First-principles data

Formula & Space group & System & Method & Net spin moment of the cell [μB] & Largest spin moment on one atom [μB] \\
\hline
Bi1 Na1 O6 Zr2 & C2/m & neutral $\mathrm{Na_{i}}$, 30-atom cell & r2SCAN & 1 & 0.154 \\